First-principles data

SnSi5 in #119 by GFN1-xTB (tight binding) -> minimum optical phonon frequency ω_min at the Γ point (imaginary modes negative) 67.62 1/cm